Calculated properties

HSE06 on r2SCAN geometries predicts that a Zn atom (bonded to 4 O; 3.27 Å from the defect) at interstitial H (charge +1; as a hydroxyl; nearest metals Zn at 2.2 Å, Zn at 2.3 Å, Zn at 2.5 Å, Zn at 2.7 Å and Zn at 2.7 Å) in amorphous In-Zn-O with In:Zn = 1:3 (remark: such values missed their lab check; a learned potential made the glass) has a quadrupole coupling C_Q of ⁶⁷Zn of 27.4 MHz. PBEsol ΔSCF on r2SCAN+rVV10 geometries predicts that an F atom (bonded to 3 Ru of the surface) of reacted SF4 (split into F3S (on Ru) and F (on Ru)) on Ru(0001) (clean surface) (at a coverage of 0.99/nm²) (remark: not checked against measurements; other products may be lower) has a core-level F 1s binding-energy shift (relative to F bonded to S in gaseous SF4, a mean over 4 such atoms, after adding the adsorbate-free surface's work function) of -5.47 eV. HSE06-D3(BJ)//r2SCAN+rVV10 predicts that the reaction O-H* + Ta(NtBu)(NEt2)3 → O-Ta(NtBu)(NEt2)2* + HNEt2 (first ligand exchange) on OH-terminated amorphous HfO<sub>2</sub> (6.7 OH/nm²) (1.19 nm² supercell) (remark: r2SCAN+rVV10 missed its lab check on barriers; a barrierless path may exist; crowded by its periodic images; one patch of a glass that a learned potential made; other bonds change too) has a reverse barrier (from the adsorbed products) of 0.84 eV. r2SCAN+rVV10 predicts that the reaction GeH3(g) + H* → GeH4(g) (abstraction by a radical) at a surface Ge atom next to Si on Si(001)-2×1 with H termination (cell area 2.36 nm²) has a change in the cell's outward dipole (at the transition state, from the surface before the step) of -0.03 e Å, a Hirshfeld charge of the reacting H atom (at the transition state) of -0.07 e and a change in the cell's outward dipole (after the step, with any gaseous product gone, from the surface before the step) of -0.01 e Å. r2SCAN+rVV10//rev-vdW-DF2 gives MoCl5 adsorbed on Mo(321) precovered with 10.8 NH per nm² (1.11 nm² cell) (remark: the same calculation in rev-vdW-DF2 missed its lab check on clean surfaces; the layer rearranges into a higher form than its reference, and a lower one may exist) an adsorption energy (negative if bound) of -4.28 eV. r2SCAN+rVV10//rev-vdW-DF2 predicts that the CH<sub>2</sub>CH<sub>2</sub>OH adsorbate on Rh(111) precovered with ethylcyclopentadienyl at an areal density of 1.9 nm⁻² (supercell area of 1.57 nm²) (remark: the same calculation in rev-vdW-DF2 missed its lab check on clean surfaces; the slab's lower magnetic state isn't used; the clean surface's cell may differ in width) has a change in adsorption energy from the clean surface (positive if weaker) of 0.27 eV. r2SCAN+rVV10 predicts that one N2 molecule in TiO<sub>2</sub> glass (at one cell's bottleneck, in a ring of 6 Ti and 6 O atoms, centred 1.52 Å from the nearest atom of the undisturbed glass, closest contact N to Ti 2.09 Å, at the transition state) (remark: a learned potential made the glass; bonds of the glass change; one of the path's saddles is unconfirmed, so the barrier may be too low; a lower path may be missing) has a harmonic wavenumber of the guest with the glass held still (highest mode) of 2420 cm-1, a harmonic wavenumber of the guest with the glass held still (2nd highest mode) of 480 cm-1, a harmonic wavenumber of the guest with the glass held still (3rd highest mode) of 430 cm-1, a harmonic wavenumber of the guest with the glass held still (4th highest mode) of 390 cm-1 and a harmonic wavenumber of the guest with the glass held still (5th highest mode) of 270 cm-1. r2SCAN on HSE06 geometries gives the Ge<sub>Zr</sub>–Sc<sub>Zr</sub> center in baddeleyite (zirconium oxide) (charge 0, spin 1/2, about C1 symmetry, nucleus: Zr with 7 O at 2.04 to 2.32 Å, 3.68 Å from the atom with the most spin) (remark: a lower, rearranged state exists) a quadrupole coupling eQVzz/h of ⁹¹Zr of -29.8 MHz and a net spin on the atom (in its Voronoi cell) of -0.001 electrons. r2SCAN+rVV10 gives ZrO<sub>2</sub> + 12.5 at.% Y (cation basis), orthorhombic Pbca, antipolar, with 3.12% of O sites empty to balance the dopant charge (0% biaxial strain relative to the polar phase's (001) plane, lowest-energy orientation for this phase, one Zr<sub>28</sub>Y<sub>4</sub>O<sub>62</sub> SQS cell) a volume per cation site of 34.32 Å³ and a mean in-plane stress (positive if tensile) of -1.2 GPa. HSE06 predicts that the Be<sub>Al</sub>–S<sub>N</sub> center in aluminium nitride (charge +1, spin 1/2, about Cs symmetry, nucleus: Al with 4 N at 1.87 to 1.90 Å, 1.9 Å from the atom with the most spin, mean of 2 alike) (remark: the isotropic part lacks core polarization) has an isotropic ²⁷Al hyperfine coupling a of -27.1 MHz and an axial ²⁷Al hyperfine coupling b (A∥ = a + 2b) of 1.22 MHz. r2SCAN+rVV10 gives initially bare NbN(100), after adsorbing 5.2 H per nm² (0.78 nm² cell) (remark: a rebuilt layer, which a real surface needn't reach) a number of broken back bonds in the cell of 3. rev-vdW-DF2 predicts that the reaction SiCl3I* → SiCl3* + I* on Si/Ti-terminated C54-TiSi2(131) (axes a < b < c) (remark: this method missed its lab check; it probably has a faster way to split) has an energy of the transition state relative to the gas-phase reactant of -2.10 eV.